DFT results

| Compound | Space group | Method | Result |
|---|---|---|---|
| CuScO2 | P-6m2 | MACE-MPA-0 (machine-learned potential) | formation energy per atom -2.17 eV atom⁻¹ |
| orthorhombic HfZr2TiN4 | #25 | PBEsol | volume per atom 11.1 Å³/atom |